compound; space group; case; method; result
RhLaGe; P4/nmm, no. 129; NM calculation; r2SCAN+rVV10; "density 8.05 g/cm³; cohesive energy 5.63 eV/atom; states at Fermi level 0.561 per eV per atom"
NiTa₄B; P4/mcc, no. 124; -; r²SCAN; "density 15.16 g/cm³; energy above competing phases 31 meV/atom; cohesive energy 7.52 eV/atom; states at Fermi level 0.45 per eV per atom"
PdNi₅; Cmmm, no. 65; -; r²SCAN; "density 9.77 g/cm³; energy above competing phases 33 meV/atom; cohesive energy 4.53 eV/atom; states at Fermi level 1.23 per eV per atom"
Ta₃S₂; Aem2, no. 39; -; r2SCAN-L; "density 10.92 g/cm³; states at Fermi level 0.07 per eV per atom"